DFT results

Task: estimate the MS1 result for MgRuIrSn [F-43m, no. 216].
Answer: N(E) within ~0.4 eV of E_F 0.401 states/eV per atom